Computed values

At the ωB97M-V/SMD//B3LYP-D4 with no outer waters level, aqueous [MoO2(C6H5O2)2] (distorted octahedral, singlet, ligand bound by 2 phenolic O and 2 phenolic OH, protonated at coordinated phenolic O ×2; ligand, in any protonation state: catecholate) shows a partial charge on Mo from IAO population analysis of 1.86 e, a mean intrinsic atomic orbital charge per catecholate ligand of -0.33 e, a ⟨q_IAO(O_oxo)⟩ of -0.59 e and a most positive IAO partial charge among the hydrogen atoms of 0.446 e.
According to ωB97M-V/SMD//B3LYP-D4 with no outer waters, aqueous [MoO2(C6H7O7)(OH)] (distorted octahedral, singlet, ligand bound by 1 alcohol O and 2 carboxyl O, protonated at carboxyl O ×3; ligand, in any protonation state: citrate) has a partial charge on Mo from IAO population analysis of 1.86 e, an intrinsic atomic orbital charge on the citrate ligand of -0.21 e, an IAO charge on the hydroxide ligand of -0.40 e, a ⟨q_IAO(O_oxo)⟩ of -0.62 e and a most positive IAO partial charge among the hydrogen atoms of 0.447 e.
According to ωB97M-V/SMD//B3LYP-D4 with no outer waters, aqueous [MoO3(C9H6NO)(H2O)]⁻ (distorted octahedral, singlet, ligand bound by 1 phenolic O and 1 ring N; ligand, in any protonation state: 8-hydroxyquinolinate) has a partial charge on Mo from IAO population analysis of 1.78 e, an intrinsic atomic orbital charge on the 8-hydroxyquinolinate ligand of -0.49 e, a ⟨q_IAO(O_oxo)⟩ of -0.79 e, a q_IAO(H2O ligand) of 0.09 e and a most positive IAO partial charge among the hydrogen atoms of 0.421 e.
At the ωB97M-V/SMD//B3LYP-D4 with no outer waters level, the aqueous species MoO2(OH)(H2O)3⁺ (distorted octahedron, spin multiplicity 1) shows a partial charge on Mo from IAO population analysis of 1.90 e, an average net charge per water ligand from IAO population analysis of 0.18 e, a ⟨q_IAO(O_oxo)⟩ of -0.55 e, an IAO charge on the hydroxide ligand of -0.33 e and a most positive IAO partial charge among the hydrogen atoms of 0.454 e.